[r2SCAN+rVV10 shifted to the HSE06 gap] PrKSiS4 (space group P21): n∞ = 2.17, ε∞ = 4.70, n(589 nm) = 2.25, long-wavelength refractive-index anisotropy = 0.069, double refraction for 589 nm light = 0.084, Abbe value = 20
[r²SCAN] Ru2CaAs2 (space group I4/mmm): DOS at EF = 0.27 per eV per atom
[r²SCAN] Zn3Ag4Sr2 (space group Fmmm): interband part of Im ε(ω) at a photon energy of 0.5 eV = 108, interband part of Im ε(ω) at a photon energy of 0.75 eV = 51, interband part of Im ε(ω) at a photon energy of 1 eV = 32, interband part of Im ε(ω) at a photon energy of 1.25 eV = 26, interband part of Im ε(ω) at a photon energy of 1.5 eV = 19, interband part of Im ε(ω) at a photon energy of 2 eV = 8.6
[r²SCAN] Sn3Au8Ca (space group R3m): Drude plasma frequency = 3.10 eV, square root of the mean-square Fermi velocity = 5.11 ×10⁵ m/s, resistivity–mean free path product (ρλ) = 28.6 ×10⁻¹⁶ Ω m², plasma frequency along the direction where it is lowest = 3.01 eV, highest plasma frequency ωp in any direction = 3.14 eV, resistivity–mean free path product along the best axis = 28.3 ×10⁻¹⁶ Ω m²